Calculated properties

| Compound | Symmetry | System | Functional | Remark | Result |
|---|---|---|---|---|---|
| AuCu2Ag | I-4m2 | - | WC | - | volume 14.3 Å³/atom |
| NbWCu2Al4 | C222 | C222 order | PET-OMAD-S (machine-learned potential) | - | shear modulus (Hill average) 63.65 GPa; Young's modulus (Hill average) 165.9 GPa; highest zone-centre vibration of the computed cell 403.4 cm⁻¹; energy relative to the C2 order 1.296 meV/atom; Poisson's ratio (Hill average) 0.303; longitudinal speed of sound in a polycrystal 5.532 km/s |
| cubic ordered RbMg0.5Cd0.5F3 | Fm-3m, no. 225 | (001) biaxial strain, ε = +2% | DFT (PBEsol) | doubtful: two programs disagree under PBEsol | hole mass (harmonic mean over directions) 7.422 m_e |
| cubic CuCo4Ta | F-43m, no. 216 | (001) biaxial strain, ε = +4.5% | BEEF-vdW | - | density of states within about 0.2 eV of the Fermi level 1.271 states/eV per atom; spin polarisation near the Fermi level -54.18 %; largest spin moment on one atom 1.022 μB |
| KSrP | P4/nmm | - | LAK | - | formation energy -0.84 eV/atom |
| hexagonal Fe6CGe2 | P-62m, no. 189 | - | DFT (PBEsol) | - | formation energy -0.08 eV/atom |
| monoclinic ordered CuSr0.5Ca0.5MgSiN3 | C2, no. 5 | - | DD-r²SCANH | - | calculated smallest direct gap 3.350 eV |
| trigonal Ga2In4P5As | P3m1, no. 156 | - | WC | doubtful: it includes the strain energy of another functional's geometry | formation energy -0.23 eV/atom |
| CoTi3Cu4 | P4mm | +1.8% shear strain between [110] and [001] | r2SCAN meta-GGA | - | mean distance to the nearest neighbour 2.550 Å; shortest distance from Ti to its first shell of neighbours 2.582 Å; longest distance from Ti to its first shell of neighbours 2.887 Å |
| rhombohedral Zr3HfSiO10 | R3m, no. 160 | - | DFT (PBEsol) | doubtful | hole mass (harmonic mean over directions) 5.775 m_e |
| orthorhombic CuCaSrN | Cmcm, no. 63 | - | optB88-vdW | doubtful: it includes the strain energy of another functional's geometry | formation energy -0.64 eV/atom |
| Zr4MoCo | I422 | - | r2SCAN meta-GGA | - | density 7.244 g/cm³; mean distance to the nearest neighbour 2.775 Å; lattice constant a 6.407 Å; lattice constant c 5.805 Å; mean distance from the Mo site to its 10 nearest neighbours 2.801 Å |
| orthorhombic MoNbB2 | Amm2, no. 38 | - | HSE06 hybrid DFT | - | calculated band gap 0.00 eV |
| Ba5SrTi4O14 | Amm2 | at 3 GPa | DFT (PBEsol) | - | volume 13.5 Å³/atom |
| In4Al3Sb7 | R3m | - | r2SCAN meta-GGA | - | volume 32.7 Å³/atom |
| Ba4Ir4Ga2SiGe | I4mm | - | PET-OMat-S (machine-learned potential) | - | bulk modulus 49 GPa |